formula	symmetry	system	theory	remark	result
layered hexagonal (held flat) Al0.75Sc0.25N with Zr on 18.8% of the cation sites and compensating vacancies on 6.25% of the cation sites	-	stress-free, one quasi-random Al24Sc12Zr9N48 cell	r2SCAN	the same calculation in HSE06 missed its lab check	calculated bandgap energy (counting any defect levels) 1.7 eV
InGaZnO4 in the amorphous phase	-	O atom (bonded to 2 In and 2 Zn; 3.43 Å from the defect) at interstitial H (charge -1; as H on metal; nearest metals Ga at 1.6 Å, Zn at 1.8 Å, Ga at 2.9 Å, In at 3.0 Å and Ga at 3.2 Å)	HSE06 on r2SCAN geometries	such values missed their lab check; a learned potential made the glass; usually not the lowest form at this charge	¹⁷O quadrupole coupling constant (C_Q) -3.61 MHz
Mo2RuB2	Pnnm, No. 58	r2SCAN-relaxed structure, c < a < b	LAK	-	mean Fermi velocity vF 3.25 ×10⁵ m/s
Si-I	-	substitutional Pd, charge -1, spin 1/2, about C1 symmetry, nucleus: Si with 4 Si at 2.35 to 2.36 Å, 6.0 Å from the atom with the most spin	PBEsol on HSE06 geometries	not the lowest state that a search found; the ground state is unsure; the isotropic part lacks core polarization	isotropic hyperfine interaction with the ²⁹Si nucleus -39.7 MHz; anisotropic HF interaction constant b for ²⁹Si (defined by A∥ = a + 2b) -2.94 MHz